Simulation summary

the reaction Ru(chd)(CO)2* → Ru(chd)(CO)* + CO* on Ru(10-11), chd: 1,3-cyclohexadiene / RPBE//rev-vdW-DF2 (remark: no saddle was found on the path) / peak energy of the proposed reaction pathway with respect to the adsorbed reactant 0.14 eV
gas-phase reaction TiCl4(PMe3) → TiCl4 + PMe3 / a collision-limit estimate on CCSD(T)//PBE0-D3(BJ) (remark: not checked against measurements) / log10 k∞ (s⁻¹), upper bound, 200 °C 9.5 / log10 k∞ (s⁻¹), upper bound, 300 °C 11.0 / log10 k∞ (s⁻¹), upper bound, 400 °C 12.1
one Ti atom on free-standing pristine monolayer 1H-MoS2, at 6% biaxial tension / HSE06+rVV10 on r²SCAN+rVV10 geometries (remark: the same calculation in r2SCAN+rVV10 missed its lab check) / E_ads at the most favorable site, referenced to the isolated atom, positive for binding 5.08 eV
orthorhombic Ca₅Ir (Pnma), r2SCAN-relaxed structure, c < a < b / LAK + Boltzmann transport with a constant mean free path (remark: the same calculation in r2SCAN missed its lab check) / 1/(e·abs(mean RH)) at 295 K 0.990 ×10²² cm⁻³ / μH/λ at 295 K (mean free path λ in nm) 2.11 cm²/Vs
wurtzite ZnO, silver on the zinc site complexed with a vacancy on the oxygen sublattice (Ag(Zn)–V(O)), charge -1, atom: Zn with 3 O at 2.00 to 2.02 Å and 1 Ag at 2.55 Å, 1.8 Å from the defect / PBEsol ΔSCF on r²SCAN geometries (remark: such values missed their lab check, which had only other elements) / Zn 2p core-level binding energy shift from the defect-free crystal -0.17 eV
Mg–Sr pair (neutral atoms, isolated), collision: head-on, energy: CM frame, electronic state: lowest found / scalar-relativistic r²SCAN (remark: not checked against measurements) / distance of closest approach at 1000 eV 0.4923 angstrom / distance of closest approach at 3000 eV 0.3207 angstrom
zinc blende GaAs, sulfur on the arsenic site (S(As)), 1×10²⁰ cm⁻³ of defects in the +1 charge state, neglecting phonon-carrier scattering / PBEsol (partly with r²SCAN force constants) + T-matrix and Boltzmann transport (remark: the same calculation in r2SCAN missed its lab check on dopants that give free carriers; the defect's scattering is probably a little low) / reduction in lattice thermal conductivity at 300 K 13 % / increase in thermal resistivity at 300 K 4.2 m K/kW
F atom loss from gaseous BeF₂ to form BeF / ωB97M-V//ωB97X-D3(BJ) (remark: not checked against measurements) / BDE(0 K) 7.20 eV
interstitial oxygen in amorphous indium gallium zinc oxide (In:Ga:Zn = 2:3:1), at a site where it rests at charge 0 as a peroxide ion, with O bonded to Ga at 1.94 Å, In at 2.25 Å, Ga at 2.29 Å, and O bonded to In at 2.21 Å, In at 2.35 Å / HSE06 (relaxed in HSE06) (remark: a learned potential made the glass; not checked against measurements, and a related check on crystals missed; one site in one model; a lower form of another sort isn't counted) / transition level ε(-/2-) measured down from the CBM 1.64 eV / transition level ε(-/2-) measured from the VBM 0.94 eV
bare (111)-oriented copper surface, surface Cu atom (bonded to 9 Cu, and to Cl of the adsorbate; level with the adsorbate-free surface's top heavy atom; one of 9 alike) beside reacted AsCl3 (split into As (on Cu) and 3 × Cl (on Cu)), surface coverage 1.14 nm⁻² / RPBE ΔSCF on r²SCAN+rVV10 geometries (remark: its lab check passed, but had no case like this; other products may be lower) / Cu 2p3/2 core-level binding energy (CLBE, Fermi-level reference, aligned to one measured peak) 932.60 eV / EB(Cu 2p3/2) − EB(substrate Cu 2p3/2) -0.21 eV
SiO₂/Si₀.₅Ge₀.₅(001) with the substrate at its relaxed lattice constant, Ge atom (bonded to 2 Si at 2.36 to 2.41 Å and 1 Ge at 2.47 Å; 0.0 Å from the defect's centre; 0.5 Å into the Si0.5Ge0.5 from the interface) at a Ge dangling bond (backed by two Si and one Ge) (charge 0; spin moment 1 μB; 0.5 Å into the Si0.5Ge0.5 from the interface) in a stack / HSE (remark: one small model of the interface; the alloy is an ordered stand-in) / IAO partial charge on Ge in the ground state -0.08 e
amorphous In-Ga-Zn-O (In:Ga:Zn = 4:1:1), O atom (bonded to 3 In; 2.93 Å from the defect) at interstitial H (charge +1; as a hydroxyl; nearest metals Zn at 2.5 Å, In at 2.6 Å, Ga at 2.6 Å, In at 2.7 Å and In at 3.0 Å) / LAK on r²SCAN geometries (remark: such values missed their lab check; a learned potential made the glass) / ¹⁷O NMR quadrupolar coupling parameter C_Q 4.40 MHz
a-SiO₂ surface covered with fluorine at 4.1 atoms/nm², RuO4 adsorbed, 1.45 nm² supercell / transition-state theory on optB88-vdW//r²SCAN+rVV10 (remark: not checked against measurements; one patch of a glass that a learned potential made; the slab has a lower form) / activation energy for molecular desorption from the Arrhenius equation at 250 °C 0.49 eV / log10[k_des,mol (s⁻¹)] at 150 °C 9.3 / log10[k_des,mol (s⁻¹)] at 250 °C 10.5 / log10[k_des,mol (s⁻¹)] at 350 °C 11.2 / log10[k_des,mol (s⁻¹)] at 450 °C 11.7
anatase TiO₂, interstitial hydrogen (Hᵢ) / r²SCAN / Bader charge of the H atom in charge state +1 0.62 e
clean (110) surface of RuAl, N atom (bonded to 3 F, and to Ru of the surface) of intact adsorbed NF3, surface coverage 1.00 nm⁻² / RPBE ΔSCF on r²SCAN+rVV10 geometries (remark: its lab check passed, but had no case like this; at best metastable, as a reacted form is lower) / N 1s core-level binding energy (CLBE, Fermi-level reference, aligned to one measured peak) 403.82 eV
F on O's site in amorphous Ga-Zn oxide (Ga:Zn = 1:5) / HSE (remark: a learned potential made the glass; not checked against measurements; some of its traps are shallow in r2SCAN, and may ionise in a larger cell) / spread (1σ) of the +1/-1 defect transition level over sites 0.25 eV